DFT (r2SCAN) gives In$_5$P$_3$Bi$_2$ (100) (space group I$\bar{4}$m2, tetragonal) (film 6.6 angstroms in thickness) (remark: doubtful: it includes the strain energy of another functional's geometry) a specific surface energy of 0.50 J m-2. Experiment gives SiO2 (α-quartz, P3121) a formation enthalpy of -217.5 kcal/mol (rotating-bomb calorimetry). DFT (PBE) predicts that orthorhombic tridymite (silicon(IV) oxide) (space group C222$_1$, orthorhombic) (remark: doubtful: it includes the strain energy of another functional's geometry) has an E$_f$ of -2.71 eV per atom. PBE+D3(BJ) gives a sheet of HgSbS3 (space group P-1) (2 layers) an electron affinity χ of 5.08 eV. DFT (PBE) gives PbSbAsO$_6$ (space group P312, trigonal) an a-axis length of 5.186 angstrom, a c-axis length of 5.505 angstrom, a ρ$_{calc}$ of 6.472 g/cm³, a ⟨d$_{NN}$⟩ of 1.977 angstrom and a shortest nearest-neighbor distance of 1.884 angstrom. DFT (PBEsol) predicts that La2ScInO6 (space group P21/c) has a shortest nearest-neighbor distance of 2.082 angstrom. DFT (PBE) predicts that tetragonal CaFeCoAs2 (space group I-4m2, no. 119) has a V/N of 16.9 A^3/atom. hybrid DFT (HSE06) predicts that a substitutional antimony impurity at the tellurium site (site 2 of 2) in Mg$_2$Hg$_2$SeTe$_3$ (space group Pmm2, orthorhombic) (x_Sb = 8.33%) (remark: doubtful: the k-mesh, or the interpolation on it, may be too coarse) has a total magnetization of the cell of 1 Bohr magnetons and a maximum atom-resolved spin moment of 0.180 Bohr magnetons. DFT (PBE) predicts that a neutral missing titanium atom (site 2 of 4) in zirconium titanium nitride ZrTi$_7$N$_4$ (space group Amm2, orthorhombic) (supercell size: 24 atoms, reference: pure elements) has a ΔE$_f$ of 3.54 eV. DFT (PBEsol) gives a neutral Ta vacancy (4-fold site) in Ta3VO10 (space group P-4) (28-atom cell) a total magnetization of the cell of 5 Bohr magnetons and a maximum atom-resolved spin moment of 1.000 Bohr magnetons. Experimentally, undoped CdSe (α, P63mc) has a band gap of 1.74 eV (298 K). optB88-vdW predicts that Te substituting for Se in wurtzite CdSe (space group P63mc) (1 in 18) has a calculated largest eigenvalue gap in the neighborhood of the Fermi level of 0.511 eV and a calculated gap between the highest occupied and lowest unoccupied levels of 0.511 eV. hybrid DFT (HSE06) gives a substitutional lead impurity at the aluminum site in scandium indium aluminum oxide Sc$_2$InAlO$_6$ (space group R3, rhombohedral) (substituted fraction x = 1/4) (remark: doubtful) a calculated largest eigenvalue gap in the neighborhood of the Fermi level of 2.100 eV. HSE06@PBE gives corundum-type diindium trisulfide (10$\bar{1}$1) (film 8.2 angstroms in thickness) an electron affinity χ of 5.12 eV. vdW-DF2 gives C substituting for N (next to 1 Nb and 4 Ta) in Ta5NbN6 (space group P-62m) (16.7% C) an average DOS within approximately ±0.4 eV of the Fermi level of 0.127 states/eV per atom. In experiments on Te (P3121), the ionisation energy is 4.9 eV (sum of gap and electron affinity). DFT (PBEsol) predicts that the (0001) surface of trigonal Te (space group P3121) (11.9 Å film) has a valence band maximum below the vacuum level of 5.47 eV. SevenNet-0 (machine-learned potential) predicts that Zn$_2$SnGeO$_6$ (space group R3, rhombohedral) has a bulk elastic modulus of 146 GPa. DFT (r2SCAN) predicts that W$_2$MoGe$_2$Si$_4$ (110) (space group Imm2, orthorhombic) (film 9.3 angstroms in thickness) has a vacuum work function of 4.67 eV. DFT (PBEsol) gives the (100) surface of TiAu2 (space group I4/mmm) (3.4 Å film) a magnetization M of 0.00 μB/atom. EAM (force field) predicts that the (100) surface of Ta2W (space group Fmmm) (6.4 Å film) has a specific surface energy of 2.53 J m-2. DFT-LDA gives a neutral molybdenum-on-tungsten antisite in WMoS$_2$Te$_2$ (space group P3m1, trigonal) (supercell size: 24 atoms, reference: pure elements) (remark: doubtful: it includes the strain energy of another functional's geometry) a ΔE$_f$ of -0.45 eV. DFT (PBEsol) predicts that the (11-20) surface of AuCu3 (space group R-3m) (6.7 Å film) has a ⟨d$_{NN}$⟩ of 2.467 angstrom, a film thickness (nucleus to nucleus) of 5.678 angstrom and a shortest nearest-neighbor distance of 2.387 angstrom. MEAM (force field) gives the (110) face of AlN (aluminium nitride) (space group F$\bar{4}$3m, cubic) (film 6.2 angstroms in thickness) a specific surface energy of 1.80 J m-2. DFT (r2SCAN) gives the (010) surface of In3GaAlP5 (space group Imm2) (6.0 Å film) (remark: doubtful: it includes the strain energy of another functional's geometry) a specific surface energy of 0.86 J m-2. DFT (PBE) gives a two-dimensional structure of HfSeTe (space group P3m1, trigonal) (2 ML) a calculated band gap E$_g$ of 0.00 eV. hybrid DFT (HSE06) gives Ge$_2$Sb$_2$Se$_5$ (space group Cm, monoclinic) a calculated band gap E$_g$ of 0.15 eV.